First-principles data

Task: estimate the rev-vdW-DF2 result for HfNbCN (P4/mmm) (on the lattice of TiNbCN).
Answer: density of states N(E) averaged over approximately E_F ± 0.2 eV 0.310 states/eV per atom and Fermi velocity averaged over the Fermi surface 8.862 10⁵ m/s

Task: estimate the DFT-LDA result for NiB (Cmcm).
Answer: density of states N(E) averaged over approximately E_F ± 0.2 eV 0.272 states/eV per atom and Fermi velocity averaged over the Fermi surface 4.840 10⁵ m/s

Task: estimate the GGA-PBEsol result for Sr2TiMnO6 (P4/mmm) (remark: not the ground state; doubtful).
Answer: density of states N(E) averaged over approximately E_F ± 0.2 eV 0.090 states/eV per atom and spin polarization P close to the Fermi level 94.17 %

Q: What does DFT-LDA give for CuSnO2 (P4mm)?
A: The density of states N(E) averaged over approximately E_F ± 0.2 eV is 0.399 states/eV per atom and the Fermi velocity averaged over the Fermi surface is 3.481 10⁵ m/s.